Simulation summary

According to transition-state theory on RPBE//r2SCAN+rVV10, the reaction Ge2H6(g) → Ge2H5* + H* (dissociative adsorption) at the two atoms of one dimer (bare Si and bare Si) on otherwise saturated Cl/Si(001)-(2×1) surface (computational cell spanning 2.36 nm^2) (remark: r2SCAN+rVV10 missed its lab check on barriers) has a log10 of the rate of crossing the barrier in s⁻¹ (from the gas at 1 Torr, per free site, 400 °C) of -0.4, a log10 of the rate of crossing the barrier in s⁻¹ (from the gas at 1 Torr, per free site, 600 °C) of 0.2, a log10 of the rate of crossing the barrier in s⁻¹ (from the gas at 1 Torr, per free site, 800 °C) of 0.5 and a log10 of the rate of crossing the barrier in s⁻¹ (from the gas at 1 Torr, per free site, 1000 °C) of 0.8.

At the transition-state theory on HSE06-D3(BJ)//r2SCAN+rVV10 level, the reaction SiH3Cl(g) → SiH3* + Cl* (dissociative adsorption; SiH3 goes to the Ge atom and Cl to the Si atom) at the two atoms of one dimer (bare Si and bare Ge) on otherwise H-saturated Si(001)(2×1) (2.36 nm² simulation cell) (remark: r2SCAN+rVV10 missed its lab check on barriers) shows a log10 of the rate of crossing the barrier in s⁻¹ (from the gas at 1 Torr, per free site, 400 °C) of 3.7, a log10 of the rate of crossing the barrier in s⁻¹ (from the gas at 1 Torr, per free site, 600 °C) of 3.4, a log10 of the rate of crossing the barrier in s⁻¹ (from the gas at 1 Torr, per free site, 800 °C) of 3.2, a log10 of the rate of crossing the barrier in s⁻¹ (from the gas at 1 Torr, per free site, 1000 °C) of 3.0, a log10 of the rate constant of crossing the barrier in s⁻¹ (from the adsorbed state, 400 °C) of 10.5 and a log10 of the rate constant of crossing the barrier in s⁻¹ (from the adsorbed state, 600 °C) of 10.8.

According to transition-state theory on rev-vdW-DF2//r2SCAN+rVV10, the etch step (*O)Si(OH)3 + H2O(g) → *OH + Si(OH)4(g) (H2O breaking the last Si-O back bond, with a neighbouring group of the surface as the proton's relay; once the site has reacted with 1 H2O) on α-quartz SiO2(0001) surface with 9.7 geminal OH groups per nm² (lateral cell size: 1.44 nm²) (remark: r2SCAN+rVV10 missed its lab check on barriers; a higher saddle may lie on the way) has a log10 of the rate of crossing the barrier in s⁻¹ (from the gas at 1 Torr, per free site, 25 °C) of -16.5, a log10 of the rate of crossing the barrier in s⁻¹ (from the gas at 1 Torr, per free site, 250 °C) of -9.0, a log10 of the rate of crossing the barrier in s⁻¹ (from the gas at 1 Torr, per free site, 600 °C) of -5.0, a log10 of the rate constant of crossing the barrier in s⁻¹ (from the adsorbed state, 25 °C) of -15.6, a log10 of the rate constant of crossing the barrier in s⁻¹ (from the adsorbed state, 250 °C) of -3.8 and a log10 of the rate constant of crossing the barrier in s⁻¹ (from the adsorbed state, 600 °C) of 2.4.

At the transition-state theory on HSE06-D3(BJ)//r2SCAN+rVV10 level, the etch step CHF3(g) → CHF2 (on 1 O and 1 Ti) + F (on 1 Ti) (CHF3 breaking its C-F bond) on adsorbate-free anatase TiO2(101) (in-plane supercell area: 1.16 nm2) (remark: not checked against measurements) shows a log10 of the rate of crossing the barrier in s⁻¹ (from the gas at 1 Torr, per free site, 25 °C) of -22.2, a log10 of the rate of crossing the barrier in s⁻¹ (from the gas at 1 Torr, per free site, 250 °C) of -12.0, a log10 of the rate of crossing the barrier in s⁻¹ (from the gas at 1 Torr, per free site, 600 °C) of -6.3, a log10 of the rate constant of crossing the barrier in s⁻¹ (from the adsorbed state, 25 °C) of -18.0, a log10 of the rate constant of crossing the barrier in s⁻¹ (from the adsorbed state, 250 °C) of -5.1 and a log10 of the rate constant of crossing the barrier in s⁻¹ (from the adsorbed state, 600 °C) of 1.8.

At the transition-state theory on r2SCAN+rVV10 level, the reaction Si2H6(g) → Si2H5* + H* (dissociative adsorption; Si2H5 goes to the Ge rest atom and H to the Ge adatom) at an adatom and the nearest rest atom (bare Ge and bare Ge) on bare Ge(111)-(2×2) surface with adatoms (1.66 nm² simulation cell) (remark: this method missed its lab check on barriers; a lower path may exist) shows a log10 of the rate of crossing the barrier in s⁻¹ (from the gas at 1 Torr, per free site, 300 °C) of -1.9, a log10 of the rate of crossing the barrier in s⁻¹ (from the gas at 1 Torr, per free site, 400 °C) of -1.3, a log10 of the rate of crossing the barrier in s⁻¹ (from the gas at 1 Torr, per free site, 500 °C) of -0.9, a log10 of the rate constant of crossing the barrier in s⁻¹ (from the adsorbed state, 300 °C) of 4.9, a log10 of the rate constant of crossing the barrier in s⁻¹ (from the adsorbed state, 400 °C) of 5.8 and a log10 of the rate constant of crossing the barrier in s⁻¹ (from the adsorbed state, 500 °C) of 6.5.